SiOCH model surface of methylated a-SiO2 (2.8 Si-CH3/nm², 1.4 OH/nm²), reaction O-H* + Ru(cymene)(chd) → O-Ru(chd)(cymene·H)* (Ru(cymene)(chd) = (1,3-cyclohexadiene)(p-cymene)ruthenium) at a full inhibitor layer of (dimethylamino)trimethylsilane (bound by SiMe3(NMe2) + H* → SiC3H9* + C2H7N; 0.7 per nm²), cell footprint 1.45 nm² by ωB97M-V//r²SCAN+rVV10 (remark: not checked against measurements; an unconfirmed saddle; one patch of a glass that a learned potential made; the slab may have a lower form) -> transition-state energy (relative to the separated reactants) 1.70 eV, activation barrier (from the adsorbed state) 2.64 eV, shift of the transition-state energy by the inhibitor (inhibited less uninhibited surface, each at its best site) 0.67 eV
amorphous Si3N4, surface groups: 4.3 NH2/nm² + 4.3 NH/nm², reaction [C11H19O2]* + Hf(NMe2)4 → NMe2* + [C11H19O2]Hf(NMe2)3 (Hf(NMe2)4 = tetrakis(dimethylamido)hafnium) at a full inhibitor layer of 2,2,6,6-tetramethyl-3,5-heptanedione (enol) (bound by Hthd + NH2* → C11H19O2* + NH3; 1.7 per nm²), cell footprint 1.16 nm² by rev-vdW-DF2//r²SCAN+rVV10 (remark: not checked against measurements; from a constrained structure, not a true saddle; its edge-sharing tetrahedra may be unusually reactive; one patch of a glass that a learned potential made; the slab has a lower form) -> transition-state energy (relative to the separated reactants) 6.54 eV, activation barrier (from the adsorbed state) 7.13 eV
bare W(110) surface, reaction Ru(EtCp)2 → C14H17Ru* + H* (by C-H scission; Ru(EtCp)2 = bis(ethylcyclopentadienyl)ruthenium) at a full inhibitor layer of aniline (bound by aniline → C6H6N* + ½ H2; 2.0 per nm²), less one molecule per cell,, cell footprint 1.48 nm² by optB88-vdW//r²SCAN+rVV10 (remark: not checked against measurements) -> transition-state energy (relative to the separated reactants) -2.48 eV, activation barrier (from the adsorbed state) 0.40 eV, shift of the transition-state energy by the inhibitor (inhibited less uninhibited surface, each at its best site) 0.65 eV, reaction energy (from the separated reactants to the adsorbed products) -3.40 eV
bare Ru(0001) surface, reaction [C5H7O2]* + Ru(cymene)(chd) → [C5H7O2]Ru(cymene)* + chd (Ru(cymene)(chd) = (1,3-cyclohexadiene)(p-cymene)ruthenium) at a full inhibitor layer of acetylacetone (enol) (bound by Hacac → C5H7O2* + ½ H2; 2.5 per nm²), less one molecule per cell,, cell footprint 1.57 nm² by optB88-vdW//r²SCAN+rVV10 (remark: not checked against measurements; from a constrained structure, not a true saddle; the true top may be higher) -> transition-state energy (relative to the separated reactants) 0.27 eV, activation barrier (from the adsorbed state) 1.45 eV
amorphous Al2O3 with 7.2 OH/nm², reaction O-H* + MoO2Cl2 → O-MoO2Cl* + HCl at a full inhibitor layer of dichlorodimethylsilane (bound by SiMe2Cl2 + H* → SiC2H6Cl* + HCl; 3.6 per nm²), less one molecule per cell,, cell footprint 1.11 nm² by rev-vdW-DF2//r²SCAN+rVV10 (remark: not checked against measurements; one patch of a glass that a learned potential made; the slab has a lower form) -> transition-state energy (relative to the separated reactants) 0.78 eV, activation barrier (from the adsorbed state) 1.31 eV, reaction energy (from the separated reactants to the adsorbed products) 0.48 eV, reaction energy (from the separated reactants to the separated products) 0.20 eV